DFT results

Task: estimate the DFT-r2SCAN result for U₃Np₂P₂ (uranium neptunium phosphide) (space group C2/m).
Answer: n(U 6d) per atom summed over filled states 2.6, barycentre of the filled part of the U 6d band referenced to the Fermi energy -2.77 eV, n(U 5f) per atom summed over filled states 3.1, barycentre of the filled part of the U 5f band referenced to the Fermi energy -0.90 eV, n(Np 6d) per atom summed over filled states 2.5 and n(Np 5f) per atom summed over filled states 4.4

Q: What does r2SCAN+rVV10 give for K₄La₃NpTe₈ (potassium lanthanum neptunium telluride) (space group R-3m)?
A: The ab-plane hole mass is 0.87 m_0 and the hole effective mass along the c axis is 7.4 m_0.

Q: What does r2SCAN+SOC give for Cs3LaI6 (space group P42/m)?
A: The magnitude of the valence-band spin splitting is 0.00 meV, the coefficient α of the SOC-induced valence-band spin splitting is 0.00 eV Å, the CB spin splitting is 0.00 meV and the SOC-induced spin-splitting parameter α (conduction band) is 0.00 eV Å.

Task: estimate the DFT-r2SCAN result for the Y-Ni-Ga-Al compound YNiGa₂Al₄ (space group P4/mmm).
Answer: 4d-projected local density of states at the Fermi level per eV per yttrium atom 0.26, 3d-projected local density of states at the Fermi level per eV per nickel atom 0.077, 4s-projected local density of states at the Fermi level per eV per gallium atom 0.020, 4p-projected local density of states at the Fermi level per eV per gallium atom 0.17 and 3p-projected local density of states at the Fermi level per eV per aluminum atom 0.13

Q: What does r2SCAN+rVV10 give for BaGa₂As₂ (barium gallium arsenide) (space group P2/m)?
A: The VB1–VB2 splitting is 0.54 eV.

Q: What does r2SCAN+U shifted to the HSE06 gap give for FrUP₂O₈ (space group P-3m1)?
A: The refractive index in the long-wavelength limit is 1.67, the electronic dielectric constant is 2.78, the n(589 nm) is 1.70, the long-wavelength refractive-index anisotropy is 0.016, the birefringence at 589 nm is 0.015 and the Abbe's number is 26.

Task: estimate the DFT-HSE06 result for the Ti-Ni-Bi compound Ti₃Ni₄Bi₄ (space group I-42m).
Answer: calculated minimum vertical gap between the valence and conduction bands 1.15 eV, calculated band gap including spin-orbit coupling 0.57 eV and calculated lowest direct energy gap with spin–orbit effects 1.12 eV

Q: What does r2SCAN+U give for KPbMoF₆ (potassium lead molybdenum fluoride) (space group P-31c)?
A: The J_s is 0.21 T.

Task: estimate the r2SCAN+U result for CsFe₃Se₂O₆F₆ (space group P-3m1).
Answer: net magnetic moment μ 0.28 Bohr magnetons per atom

Q: What does DFT-r2SCAN give for TiNiIr2 (space group P4/mmm)?
A: The real part of the relative permittivity at 633 nm is 13 and the imaginary part of the dielectric constant at a wavelength of 633 nm is 42.

Task: estimate the r2SCAN+rVV10 result for BaHfZnAs₃ (barium hafnium zinc arsenide) (space group P2₁/m).
Answer: n(Ba 5p) per atom summed over filled states 6.0, barycentre of the filled part of the Ba 5p band referenced to the Fermi energy -13.05 eV, n(Hf 5d) per atom summed over filled states 2.9, n(Zn 3d) per atom summed over filled states 10, barycentre of the filled part of the Zn 3d band referenced to the Fermi energy -7.02 eV and n(As 4s) per atom summed over filled states 1.7

Q: What does DFT-r2SCAN give for Sr₂Ni₃PdGe₄ (strontium nickel palladium germanide) (space group P-4m2) (remark: metallic, and in good metals electrons carry most of the heat)?
A: The K/G is 2.16, the longitudinal speed of sound is 4.66 km/s, the shear-wave speed c_s is 2.49 km/s, the average sound velocity is 2.78 km/s, the Θ_D is 317 K and the amorphous limit of the lattice thermal conductivity is 0.79 W/m·K.

Q: What does DFT-r2SCAN give for the Ni-Rh-Cu compound Ni₂RhCu₂ (space group C2/m)?
A: The average partial charge on nickel by Bader partitioning is 0.07 e, the average partial charge on rhodium by Bader partitioning is -0.33 e and the average partial charge on copper by Bader partitioning is 0.09 e.

Q: What does DFT-r2SCAN give for the La-Y-Ag compound LaY₃Ag₂ (space group P4/mmm)?
A: The shear modulus μ is 23.6 GPa, the Young's modulus E is 60.7 GPa, the Poisson's ratio (μ) is 0.29, the mass density is 6.20 g/cm3, the bulk modulus −V(∂P/∂V) is 47.3 GPa and the universal anisotropy is 0.28.

Q: What does DFT-HSE06 give for Ba₅PtAg₂O (barium platinum silver oxide) (space group Cmc2₁)?
A: The calculated E_gap is 0.00 eV.

Q: What does DFT-r2SCAN give for Y3FeGa3Ge2 (space group P-62m)?
A: The shear modulus μ is 60.4 GPa, the Young's modulus E is 147 GPa, the Poisson's ratio (μ) is 0.22, the mass density is 6.43 g/cm3, the bulk modulus −V(∂P/∂V) is 85.2 GPa and the universal anisotropy is 0.39.